Relaxed structures from a DFT study of an O vacancy near the interface of amorphous Y2O3 on amorphous SiO2

They can include metastable forms and reference structures, such as a clean host or a free molecule. Learned potentials proposed many of the starting structures, and made any amorphous part.

A periodic cell (O129Si35Y40), relaxed in r2SCAN:
204
Lattice="11 0 0 0 11 0 0 0 24.2653" pbc="T T T"
Y 1.222 0.974 0.014
Si 1.222 5.865 0.17
Y 9.053 6.689 0.438
Y 7.307 9.644 0.444
O 10.759 5.258 0.529
Si 4.286 0.894 0.594
O 10.414 2.292 0.57
O 6.954 7.531 0.595
O 1.256 7.415 0.686
O 5.711 0.299 0.991
O 8.73 0.266 1.015
O 2.371 5.163 1.078
O 5.517 4.58 1.233
Y 5.132 6.692 1.176
O 9.135 8.585 1.46
O 3.303 1.55 1.74
O 7.945 3.083 1.692
O 3.807 8.378 1.722
O 0.818 0.056 1.896
Y 3.753 3.724 2.111
Y 10.091 3.974 2.304
O 8.635 5.859 2.379
Y 7.128 1.081 2.63
O 6.796 9.642 2.568
Y 2.084 7.04 2.814
Y 10.149 9.994 2.779
O 5.559 2.669 3.113
Y 6.933 4.436 3.214
Y 7.629 7.764 3.172
O 5.88 6.459 3.307
Y 1.878 1.055 3.474
O 0.473 2.812 3.57
O 3.319 5.185 3.679
O 0.714 8.579 3.709
Y 4.798 9.429 3.692
O 0.499 5.678 3.754
O 8.868 0.524 3.923
O 8.807 3.821 4.386
O 6.054 0.343 4.479
O 3.356 7.899 4.485
O 9.039 8.802 4.467
O 3.289 10.737 4.514
O 2.962 2.533 4.873
Y 10.396 7.149 4.91
Y 1.68 4.327 5.046
Y 9.959 2.026 5.109
Y 5.101 2.174 5.198
Y 4.577 6.193 5.217
O 6.325 8.431 5.223
O 0.622 0.328 5.275
O 6.005 4.299 5.385
Y 1.913 9.309 5.435
Y 7.626 10.31 5.44
O 9.061 6.287 6.378
O 8.2 2.027 6.543
O 0.479 2.982 6.544
Y 7.936 4.422 6.522
O 2.975 5.402 6.553
O 0.667 7.738 6.587
Y 2.126 1.403 6.738
O 4.316 1.481 7.189
Y 6.432 7.972 7.442
O 4.202 8.144 7.35
O 2.118 10.336 7.512
O 6.609 10.436 7.48
O 6.653 5.848 7.949
Y 2.349 6.996 7.967
Y 9.99 6.726 8.322
O 8.957 8.871 8.342
Y 7.61 1.189 8.44
Y 0.027 10.013 8.368
Y 4.35 10.248 8.381
Y 10.93 3.224 8.647
O 9.079 4.462 8.56
O 0.84 5.316 8.729
O 2.103 2.165 8.927
Y 4.29 2.878 8.857
O 9.873 1.133 8.955
O 0.583 8.13 9.169
O 6.502 2.941 9.303
O 5.882 8.686 9.499
Y 7.273 4.944 9.813
O 4.635 1.069 9.944
O 8.661 6.855 10.333
O 2.794 6.956 10.261
Y 7.843 9.065 10.28
O 3.249 9.697 10.275
O 0.707 10.654 10.374
O 7.719 0.23 10.518
O 3.598 4.076 10.685
Y 1.645 5.186 10.705
Y 2.564 0.777 10.848
O 0.159 3.394 10.956
Y 9.884 0.765 11.129
O 5.538 5.869 11.083
Y 4.603 7.974 11.107
Y 1.353 8.608 11.095
O 0.031 6.504 11.518
Y 6.112 1.491 11.607
O 9.748 9.461 11.564
Si 9.443 6.39 11.692
Si 4.667 4.683 11.784
O 8.774 4.9 11.876
O 8.268 2.304 12.07
O 5.615 3.496 12.249
O 0.918 1.484 12.441
O 6.486 8.92 12.38
Si 0.5 3.02 12.514
O 4.073 0.744 12.589
O 3.121 8.494 12.729
Si 8.717 3.597 12.898
O 1.59 4.17 12.983
O 3.732 5.455 12.961
O 9.008 7.342 12.958
Si 9.596 8.861 13.049
O 10.212 3.301 13.452
O 0.119 8.802 13.621
Si 6.945 9.607 13.769
O 8.574 9.846 13.828
O 6.163 0.072 13.865
Si 2.408 5.284 13.882
Si 4.472 0.065 13.99
O 7.818 4.054 14.135
O 1.494 6.619 14.059
Si 3.587 8.889 14.221
Si 0.999 8.01 14.754
O 4.436 7.654 14.913
O 2.231 8.966 15.142
O 3.954 0.953 15.243
O 6.663 6.21 15.19
O 6.674 8.824 15.164
O 2.647 4.774 15.384
Si 7.285 4.756 15.467
Si 5.864 7.519 15.672
O 6.101 3.831 16.035
O 0.043 4.242 15.985
O 0.1 7.821 16.065
O 1.905 2.457 16.17
Si 1.609 4.024 16.377
Si 3.2 1.569 16.52
O 8.522 4.858 16.525
O 9.31 2.351 16.854
Si 9.763 3.902 16.933
O 6.825 1.595 17.286
O 4.271 2.516 17.268
Si 5.826 2.895 17.307
O 5.709 7.492 17.302
O 2.614 0.45 17.525
Si 10.735 7.986 17.625
O 9.197 8.472 17.71
Si 8.345 1.557 17.889
O 1.766 4.61 17.886
O 4.224 9.5 17.919
O 8.968 0.089 18.115
O 6.864 9.669 18.057
O 10.973 6.569 18.307
Si 5.579 8.741 18.341
O 10.248 4.147 18.47
O 0.623 9.034 18.482
Si 8.401 9.632 18.498
O 6.168 3.732 18.656
Si 3.427 10.685 18.675
Si 0.494 5.129 18.78
O 4.481 0.736 19.311
O 8.281 2.315 19.324
Si 7.073 3.223 19.907
O 2.514 10.072 19.858
O 5.557 8.522 19.95
Si 1.143 9.227 20.009
O 8.497 9.32 20.093
O 0.895 5.22 20.327
O 7.647 4.463 20.742
Si 4.96 1.189 20.784
O 6.126 2.306 20.837
O 1.317 7.809 20.788
O 0.078 10.103 20.865
O 3.278 6.084 21.045
Si 1.689 6.286 21.253
O 8.369 6.937 21.315
Si 5.434 9.24 21.431
O 5.575 10.861 21.431
O 3.696 1.844 21.539
Si 8.292 8.54 21.473
O 5.858 6.175 21.666
Si 7.402 5.692 21.762
Si 4.366 5.846 22.225
O 4.173 8.802 22.225
O 6.891 8.927 22.213
Si 10.689 10.061 22.445
O 4.42 4.228 22.519
O 9.421 8.988 22.584
Si 3.633 2.835 22.826
O 1.305 5.995 22.785
O 10.21 0.501 23.036
O 8.037 1.904 23.333
O 7.791 5.25 23.261
O 0.987 9.782 23.308
O 2.213 2.807 23.494
O 3.992 6.623 23.566
O 4.735 2.223 23.934
Y 2.851 8.734 23.953
Y 6.799 3.429 24.108
O 3.305 10.927 24.06
Si 9.268 1.366 24.178

A periodic cell (O129Si35Y40, charge +2), relaxed in r2SCAN:
204
Lattice="11 0 0 0 11 0 0 0 24.2653" pbc="T T T"
Si 1.194 5.871 0.127
Y 9.024 6.692 0.32
O 10.319 2.28 0.386
O 10.73 5.248 0.431
Y 7.247 9.635 0.474
Si 4.172 0.849 0.575
O 6.907 7.559 0.596
O 1.211 7.416 0.664
O 8.668 0.265 0.951
O 2.364 5.15 0.975
Y 5.08 6.642 1.065
O 5.476 0.155 1.215
O 5.434 4.523 1.158
O 9.12 8.577 1.369
O 3.794 8.386 1.546
O 3.168 1.64 1.605
O 7.875 3.04 1.602
O 0.723 0.136 1.831
Y 3.682 3.767 2.133
Y 9.971 3.918 2.131
O 8.567 5.784 2.196
Y 7.13 1.114 2.62
O 6.905 9.647 2.651
Y 10.111 9.998 2.71
Y 2.059 7.159 2.777
O 5.511 2.676 3.064
Y 6.873 4.431 3.139
Y 7.658 7.664 3.088
O 5.862 6.459 3.188
Y 4.722 9.621 3.317
Y 1.786 1.167 3.387
O 0.417 2.932 3.469
O 3.289 5.337 3.595
O 0.776 8.754 3.72
O 0.497 5.907 3.797
O 8.857 0.523 3.927
O 8.716 3.805 4.271
O 3.454 8.105 4.331
O 3.324 10.916 4.313
O 6.027 0.381 4.443
O 9.049 8.754 4.375
O 2.942 2.671 4.789
Y 1.642 4.486 4.971
Y 10.508 7.351 5.048
Y 9.932 2.113 5.054
Y 5.066 2.235 5.136
Y 4.613 6.377 5.109
O 0.684 0.466 5.292
O 5.987 4.375 5.335
O 6.397 8.209 5.334
Y 7.529 10.153 5.281
Y 2.062 9.491 5.372
O 0.431 3.139 6.433
O 2.856 5.717 6.399
O 9.239 6.252 6.425
Y 7.924 4.515 6.484
Y 2.113 1.619 6.671
O 8.364 2.301 6.661
O 0.717 8.209 6.672
O 4.343 1.572 7.175
O 4.16 8.32 7.391
O 6.622 10.536 7.362
O 2.26 10.542 7.54
Y 6.463 7.959 7.562
Y 2.303 7.138 7.932
O 6.667 5.831 8.042
Y 4.499 10.434 8.139
Y 0.251 10.081 8.278
Y 7.753 1.182 8.361
O 8.565 8.653 8.395
Y 10.906 3.309 8.533
Y 9.847 6.728 8.458
O 2.073 2.583 8.701
O 9.036 4.512 8.685
O 0.792 5.434 8.681
O 10.013 1.074 8.868
Y 4.205 2.799 8.966
O 0.441 8.194 9.216
O 6.503 2.742 9.444
O 5.731 8.883 9.635
Y 7.256 4.866 9.903
O 4.413 0.884 10.002
O 2.74 7.089 10.331
Y 7.79 9.057 10.404
O 0.872 10.645 10.379
O 7.847 0.23 10.455
O 8.588 6.855 10.499
Y 1.663 5.181 10.59
O 3.674 4.197 10.702
O 0.202 3.362 10.941
Y 10.022 0.774 11.05
O 5.58 6.026 11.119
Y 1.111 8.526 11.195
Y 4.595 8.045 11.253
Y 2.692 0.508 11.375
Y 6.266 1.569 11.448
O 0.006 6.426 11.545
O 9.816 9.472 11.719
Si 4.764 4.785 11.777
Si 9.421 6.359 11.803
O 3.012 9.447 11.799
O 8.399 2.245 12.046
O 8.741 4.882 11.997
O 5.814 3.625 12.086
O 1.035 1.541 12.539
Si 0.571 3.07 12.504
O 6.496 9.055 12.504
O 4.424 0.927 12.783
Si 8.779 3.524 12.928
O 1.661 4.258 12.929
O 3.884 5.501 13.029
O 9.1 7.327 13.095
Si 9.651 8.86 13.208
O 10.294 3.335 13.462
Si 2.494 5.336 13.842
O 0.181 8.828 13.822
O 1.709 6.777 13.939
Si 6.997 9.626 13.929
O 8.627 9.785 14.028
O 6.391 0.133 14.219
O 7.82 3.795 14.181
Si 4.784 0.468 14.261
O 4.113 10.081 14.812
Si 0.993 7.894 14.889
O 6.721 6.065 15.1
O 6.65 8.684 15.212
O 4.263 1.573 15.319
O 2.635 4.865 15.365
O 4.402 7.513 15.433
Si 7.317 4.6 15.46
O 2.105 8.741 15.716
Si 6.006 7.322 15.755
Si 3.683 8.912 15.783
O 0.072 4.2 15.932
O 10.997 7.394 16.048
O 6.072 3.8 16.087
Si 1.617 4.191 16.426
O 2.045 2.645 16.489
O 8.557 4.743 16.501
Si 3.395 1.815 16.655
O 9.361 2.237 16.769
Si 9.813 3.785 16.874
O 2.846 0.395 17.252
O 6.871 1.592 17.349
Si 5.946 2.941 17.435
O 5.984 7.287 17.402
O 9.024 8.406 17.456
O 4.18 9.249 17.485
Si 10.51 7.782 17.555
O 4.387 2.586 17.667
O 1.674 4.981 17.842
Si 8.425 1.482 17.858
O 6.768 9.689 17.982
O 8.974 10.98 18.021
Si 5.631 8.603 18.255
O 0.44 8.851 18.343
O 10.329 3.958 18.408
Si 8.338 9.554 18.361
O 10.521 6.47 18.457
Si 3.427 10.537 18.461
O 6.502 3.834 18.662
Si 0.354 5.134 18.809
O 4.58 0.347 19.194
O 8.47 2.198 19.313
O 2.438 9.871 19.497
O 5.318 8.514 19.803
Si 1.05 9.081 19.833
Si 7.268 3.108 19.903
O 8.436 9.133 19.925
O 0.791 5.151 20.344
Si 5.036 1.01 20.629
O 6.181 2.121 20.558
O 1.345 7.708 20.627
O 0.069 10.008 20.73
O 7.794 4.222 20.915
O 3.246 5.89 20.948
Si 1.682 6.207 21.194
O 8.392 6.787 21.206
O 3.772 1.708 21.332
Si 8.257 8.39 21.339
Si 5.377 9.152 21.347
O 5.862 5.989 21.408
O 5.666 10.75 21.384
Si 7.405 5.58 21.705
O 6.819 8.694 22.04
Si 4.399 5.68 22.076
O 4.06 8.798 22.081
Si 10.627 10.002 22.312
O 4.5 4.064 22.418
O 9.373 8.906 22.424
Si 3.681 2.662 22.661
O 1.325 6.082 22.749
O 10.101 0.429 22.902
O 7.9 1.82 23.245
O 2.226 2.666 23.241
O 0.912 9.746 23.2
O 7.668 5.289 23.265
O 4.094 6.537 23.381
O 4.755 2.018 23.793
Y 2.775 8.681 23.818
Si 9.175 1.316 24.046
Y 6.714 3.405 24.032
O 3.207 10.854 24.049
Y 1.146 0.958 24.165

A periodic cell (O129Si35Y40, charge +2), relaxed in r2SCAN:
204
Lattice="11 0 0 0 11 0 0 0 24.2653" pbc="T T T"
Y 1.202 1.011 0.003
Si 1.208 5.921 0.163
Y 9.043 6.721 0.428
Y 7.286 9.68 0.423
O 10.753 5.293 0.522
Si 4.277 0.926 0.576
O 10.408 2.326 0.599
O 6.923 7.566 0.644
O 1.224 7.463 0.701
O 5.698 0.314 0.96
O 8.706 0.305 1.023
O 2.366 5.224 1.071
O 5.514 4.624 1.215
Y 5.076 6.723 1.159
O 9.106 8.629 1.418
O 7.961 3.148 1.708
O 3.769 8.421 1.746
O 3.319 1.56 1.76
O 0.805 0.042 1.887
Y 3.748 3.753 2.067
Y 10.113 4.01 2.293
O 8.661 5.915 2.413
Y 7.098 1.118 2.594
O 6.775 9.707 2.596
Y 2.037 7.034 2.807
Y 10.11 10.002 2.756
O 5.576 2.735 3.086
Y 7.564 7.792 3.109
Y 6.951 4.491 3.21
O 5.84 6.466 3.283
Y 1.859 1.051 3.44
O 0.457 2.796 3.573
O 3.3 5.196 3.666
O 0.467 5.64 3.742
O 0.606 8.515 3.722
Y 4.716 9.459 3.681
O 8.828 0.554 3.913
O 8.992 8.785 4.437
O 5.975 0.383 4.454
O 8.838 3.927 4.479
O 3.279 7.915 4.5
O 3.191 10.719 4.595
O 2.969 2.525 4.826
Y 10.265 7.058 4.867
Y 1.695 4.317 5.019
Y 9.946 2.03 5.095
Y 5.111 2.258 5.146
Y 4.573 6.255 5.191
O 6.276 8.386 5.194
O 0.569 0.298 5.287
Y 7.558 10.28 5.325
O 6.025 4.362 5.413
Y 1.775 9.264 5.411
O 0.514 2.932 6.532
O 8.808 6.482 6.496
Y 2.201 1.324 6.629
O 8.211 2.064 6.578
Y 7.926 4.41 6.555
O 3.022 5.321 6.558
O 0.619 7.534 6.563
O 4.406 1.462 7.112
O 4.338 7.974 7.318
Y 6.699 7.787 7.376
O 6.691 10.317 7.429
O 2.142 10.284 7.543
Y 2.442 6.923 7.9
O 6.648 5.714 8.161
Y 4.5 10.064 8.211
Y 10.089 6.72 8.31
Y 7.584 1.117 8.386
O 9.095 8.837 8.446
Y 0.041 10.032 8.418
Y 0.009 3.14 8.587
O 9.182 4.425 8.574
Y 4.401 2.847 8.745
O 2.183 2.131 8.794
O 0.886 5.235 8.774
O 9.886 1.1 8.991
O 0.727 8.142 9.135
O 6.537 2.872 9.325
O 6.036 8.514 9.434
O 4.746 0.912 9.754
Y 7.422 4.792 9.903
O 2.958 6.79 10.205
O 3.38 9.542 10.193
Y 7.927 8.976 10.335
O 8.795 6.779 10.426
O 7.735 0.186 10.479
Y 2.655 0.693 10.478
O 0.702 10.644 10.536
Y 1.732 5.116 10.677
O 3.604 3.786 10.774
Y 4.768 7.832 11.018
Y 1.544 8.564 11.012
Y 9.75 0.805 11.135
O 0.508 2.895 11.108
O 5.68 5.276 11.537
O 0.258 6.632 11.454
Y 6.095 1.242 11.58
Si 9.691 6.381 11.728
O 9.587 9.596 11.828
O 8.008 2.547 11.92
O 9.274 4.805 11.944
Si 4.43 4.418 12.032
O 3.832 0.852 12.348
O 6.567 8.656 12.261
Si 0.619 3.081 12.71
O 3.442 8.452 12.749
O 3.338 5.45 12.805
Si 8.786 3.55 12.891
O 9.275 7.235 13.043
O 4.574 3.166 13.111
O 0.935 4.661 13.076
Si 9.502 8.836 13.243
O 6.448 0.077 13.309
O 1.896 2.3 13.293
O 10.162 2.692 13.321
Si 3.498 1.92 13.472
Si 6.777 9.557 13.621
Si 2.132 5.409 13.879
O 0.003 9.026 13.899
O 8 4.176 14.133
O 1.757 7.014 14.166
O 8.345 9.428 14.162
Si 3.278 8.098 14.261
O 5.953 8.923 14.903
O 3.604 1.445 14.997
Si 0.927 8.316 14.981
O 6.778 6.37 15.136
O 4.23 7.133 15.1
O 2.337 9.102 15.142
O 2.466 4.772 15.287
Si 7.34 4.883 15.439
Si 5.747 7.501 15.655
O 6.111 3.966 15.926
O 10.931 4.357 15.922
O 0.195 7.797 16.265
Si 1.467 4.212 16.446
Si 3.108 1.773 16.508
O 1.756 2.65 16.553
O 8.482 4.962 16.588
O 9.271 2.432 16.798
Si 9.711 3.973 16.942
O 6.788 1.72 17.21
O 4.268 2.653 17.18
Si 5.82 3.037 17.22
O 2.698 0.457 17.327
O 5.721 7.556 17.276
O 9.11 8.643 17.615
Si 8.292 1.663 17.845
O 1.63 5.073 17.803
Si 10.597 8.068 17.759
O 4.156 9.488 17.951
O 6.78 9.778 18.04
O 8.898 0.203 18.109
Si 5.544 8.787 18.341
O 10.284 4.162 18.45
O 10.592 6.676 18.518
O 0.542 9.099 18.538
Si 8.316 9.756 18.483
O 6.15 3.878 18.567
Si 3.399 10.758 18.597
Si 0.365 5.3 18.829
O 4.406 0.855 19.226
O 8.238 2.452 19.256
Si 7.019 3.342 19.84
O 2.441 10.231 19.787
O 5.562 8.535 19.942
Si 1.125 9.332 20.038
O 8.46 9.388 20.06
O 0.855 5.324 20.342
Si 4.914 1.267 20.706
O 6.065 2.401 20.733
O 7.6 4.554 20.707
O 1.353 7.912 20.797
O 0.05 10.187 20.889
O 3.261 6.122 21.033
Si 1.684 6.376 21.258
O 8.333 7.02 21.299
O 5.55 10.923 21.301
Si 5.4 9.307 21.398
O 3.679 1.898 21.53
Si 8.249 8.621 21.454
Si 7.378 5.77 21.746
O 5.833 6.245 21.679
Si 4.344 5.896 22.219
O 4.134 8.896 22.2
O 6.852 9.015 22.204
O 4.407 4.28 22.53
Si 10.652 10.118 22.462
O 9.371 9.064 22.575
Si 3.627 2.878 22.825
O 1.291 6.081 22.786
O 10.193 0.561 23.056
O 7.788 5.315 23.239
O 0.949 9.818 23.32
O 8.022 1.952 23.355
O 2.219 2.847 23.522
O 3.956 6.695 23.545
O 4.731 2.267 23.937
Y 2.819 8.786 23.943
O 3.278 10.974 24.047
Y 6.798 3.496 24.094
Si 9.252 1.414 24.198

A periodic cell (O129Si35Y40, charge +2), relaxed in HSE06:
204
Lattice="11 0 0 0 11 0 0 0 24.2653" pbc="T T T"
Y 1.183 1.001 0.022
Si 1.199 5.927 0.17
Y 9.006 6.708 0.414
O 10.738 5.323 0.54
Y 7.265 9.676 0.464
Si 4.254 0.928 0.608
O 10.385 2.321 0.6
O 6.907 7.572 0.648
O 1.255 7.464 0.707
O 5.662 0.303 1.021
O 8.681 0.299 1.033
O 2.344 5.205 1.067
Y 5.075 6.709 1.147
O 5.503 4.613 1.207
O 9.093 8.609 1.421
O 7.938 3.119 1.708
O 3.784 8.402 1.737
O 3.288 1.591 1.765
O 0.769 0.071 1.914
Y 3.74 3.764 2.058
Y 10.079 4.006 2.291
O 8.615 5.877 2.365
Y 7.095 1.117 2.62
O 6.789 9.69 2.627
Y 2.029 7.049 2.813
Y 10.097 9.992 2.755
O 5.556 2.73 3.09
Y 7.571 7.758 3.103
Y 6.934 4.47 3.203
O 5.838 6.452 3.266
Y 1.841 1.075 3.449
O 0.442 2.827 3.578
Y 4.714 9.451 3.65
O 3.284 5.197 3.65
O 0.627 8.557 3.728
O 0.466 5.689 3.784
O 8.827 0.536 3.94
O 8.807 3.887 4.441
O 8.986 8.762 4.421
O 5.982 0.392 4.464
O 3.29 7.927 4.488
O 3.203 10.724 4.518
O 2.951 2.533 4.851
Y 10.318 7.123 4.919
Y 1.679 4.328 5.012
Y 9.944 2.036 5.097
Y 5.088 2.253 5.14
Y 4.556 6.24 5.147
O 6.269 8.36 5.2
O 0.599 0.332 5.303
Y 7.537 10.237 5.303
O 6.022 4.355 5.408
Y 1.81 9.311 5.399
O 0.506 2.959 6.537
Y 7.941 4.426 6.538
O 2.985 5.391 6.515
O 8.912 6.431 6.493
O 8.279 2.128 6.625
O 0.642 7.664 6.593
Y 2.183 1.364 6.654
O 4.393 1.476 7.117
Y 6.594 7.804 7.395
O 4.326 8.023 7.35
O 6.698 10.34 7.412
O 2.169 10.319 7.539
Y 2.432 6.96 7.896
O 6.668 5.739 8.137
Y 4.492 10.122 8.219
Y 10.083 6.73 8.335
Y 7.622 1.127 8.376
Y 0.07 10.012 8.415
O 9.132 8.854 8.476
Y 10.992 3.163 8.585
O 9.181 4.439 8.593
O 2.185 2.139 8.809
Y 4.411 2.823 8.771
O 0.888 5.255 8.765
O 9.907 1.101 8.993
O 0.744 8.143 9.152
O 6.546 2.875 9.304
O 6.037 8.548 9.442
O 4.741 0.917 9.768
Y 7.414 4.802 9.878
O 2.962 6.814 10.21
O 3.377 9.562 10.2
Y 7.936 8.981 10.33
O 8.786 6.78 10.424
O 7.744 0.191 10.466
Y 2.648 0.695 10.488
O 0.711 10.641 10.54
Y 1.735 5.139 10.662
O 3.598 3.818 10.76
Y 4.758 7.878 11.013
Y 1.551 8.567 11.015
Y 9.757 0.794 11.118
O 0.498 2.944 11.089
O 0.248 6.629 11.445
O 5.686 5.266 11.522
Y 6.115 1.224 11.586
Si 9.683 6.379 11.723
O 9.584 9.605 11.824
O 8.019 2.527 11.928
O 9.26 4.808 11.939
Si 4.429 4.429 12.021
O 3.847 0.855 12.338
O 6.57 8.664 12.254
Si 0.622 3.099 12.688
O 3.351 5.458 12.813
O 3.441 8.451 12.75
Si 8.79 3.547 12.883
O 9.273 7.242 13.03
O 4.561 3.171 13.09
O 0.957 4.666 13.077
O 1.893 2.286 13.235
Si 9.506 8.839 13.234
O 6.451 0.069 13.31
O 10.174 2.705 13.309
Si 3.493 1.925 13.449
Si 6.787 9.551 13.618
Si 2.147 5.411 13.884
O 0.01 9.017 13.883
O 8.006 4.173 14.124
O 1.771 7.016 14.175
O 8.355 9.431 14.154
Si 3.278 8.094 14.26
O 5.976 8.906 14.899
O 3.581 1.454 14.973
Si 0.932 8.323 14.975
O 4.238 7.143 15.099
O 2.34 9.107 15.13
O 6.779 6.353 15.155
O 2.467 4.774 15.293
Si 7.35 4.868 15.435
Si 5.755 7.496 15.658
O 6.13 3.941 15.913
O 10.947 4.341 15.936
O 0.199 7.821 16.26
Si 3.119 1.762 16.495
Si 1.48 4.209 16.459
O 1.781 2.652 16.573
O 8.494 4.932 16.579
O 9.299 2.411 16.814
Si 9.725 3.954 16.947
O 6.816 1.706 17.204
O 4.298 2.619 17.157
Si 5.842 3.014 17.205
O 2.711 0.439 17.302
O 5.719 7.556 17.277
O 9.11 8.636 17.61
O 1.638 5.066 17.816
Si 10.596 8.066 17.754
Si 8.31 1.648 17.853
O 4.164 9.482 17.965
O 8.904 0.188 18.128
O 6.786 9.763 18.057
Si 5.547 8.777 18.352
O 6.163 3.862 18.548
O 10.29 4.155 18.454
O 10.596 6.665 18.491
Si 8.322 9.74 18.489
O 0.527 9.089 18.553
Si 3.394 10.754 18.588
Si 0.365 5.297 18.828
O 4.383 0.859 19.219
O 8.244 2.443 19.258
Si 7.021 3.333 19.827
O 2.431 10.227 19.77
O 5.562 8.518 19.95
Si 1.121 9.33 20.042
O 8.476 9.355 20.058
O 0.836 5.337 20.345
Si 4.915 1.257 20.69
O 6.058 2.395 20.71
O 7.593 4.546 20.696
O 1.357 7.915 20.806
O 0.064 10.192 20.904
O 3.242 6.109 21.042
Si 1.669 6.377 21.266
O 8.315 7.003 21.318
O 5.567 10.914 21.261
Si 5.418 9.305 21.398
O 3.69 1.869 21.534
Si 8.259 8.606 21.457
Si 7.359 5.748 21.744
O 5.813 6.208 21.677
Si 4.325 5.869 22.221
O 4.168 8.916 22.232
O 6.87 9.024 22.203
O 4.373 4.257 22.534
Si 10.657 10.106 22.472
O 9.394 9.035 22.564
Si 3.618 2.845 22.826
O 1.269 6.083 22.791
O 10.179 0.536 23.079
O 7.761 5.291 23.236
O 0.951 9.817 23.335
O 8.011 1.941 23.36
O 2.207 2.799 23.507
O 3.951 6.681 23.541
O 4.723 2.246 23.945
Y 2.83 8.784 23.944
Y 6.792 3.475 24.107
O 3.258 10.963 24.097
Si 9.235 1.402 24.206
